Simulation summary

With HSE06 hybrid DFT, we obtain for cubic ordered Mg₀.₂₅Cd₀.₇₅Se (P4̄3m) a mh* (harmonic average over directions) of 0.336 mₑ and a CdSe–MgSe mixing energy (F4̄3m endmembers as reference) of 1.531 meV atom⁻¹. Calculations on monoclinic Al2 In2 P3 Sb1 (Cm) with DFT (PBEsol) yield a mh* (harmonic average over directions) of 0.193 mₑ.